First-principles data

YGe₃ (Cmcm, No. 63), (041) facet
functional: DFT-PBEsol
work function: 4.26 eV

Ti5Nb3 (P4/mmm), (104) surface
functional: DFT-PBEsol
work function: 4.35 eV

Ti3GaC (Cmcm), (150) surface
functional: DFT-r2SCAN
work function: 3.76 eV

Sn₂HgAs₂ (R3̄m, No. 166), (101̄4) facet
functional: r²SCAN+rVV10
work function: 4.68 eV

Ti₅SiSb₂ (I4/mcm, No. 140), (101) facet
functional: DFT-r2SCAN
work function: 3.81 eV

Al₆CuLa (P4/mmm, No. 123), (102) facet
functional: DFT-r2SCAN
work function: 4.21 eV

IrTa₈ (R3̄, No. 148), (101̄0) facet
functional: r²SCAN+rVV10
work function: 4.84 eV

BiY₄S₂ (Cmcm, No. 63), (130) facet
functional: DFT-r2SCAN
work function: 3.06 eV

Hg₆Ac (P4/mmm, No. 123), (001) facet
functional: DFT-r2SCAN
work function: 3.58 eV

Ti₂ZrO (Cmmm, No. 65), (001) facet
functional: DFT-r2SCAN
work function: 3.67 eV

ErPm₃ (P6₃/mmc, No. 194), (0001) facet
functional: DFT-PBEsol
work function: 3.34 eV

NiZr₂ (I4/mmm, No. 139), (105) facet
functional: DFT-r2SCAN
work function: 3.49 eV

cubic Laves phase Al₂Gd, (331) facet
functional: DFT-r2SCAN
work function: 3.39 eV

Sb₈S₃ (R3̄m, No. 166), (011̄5) facet
functional: r²SCAN+rVV10
work function: 4.46 eV

ZnBa₄O (Immm, No. 71), (130) facet
functional: DFT-r2SCAN
work function: 2.42 eV

Co₃Mn₂Th (P6/mmm, No. 191), (213̄0) facet
functional: DFT-r2SCAN
work function: 3.41 eV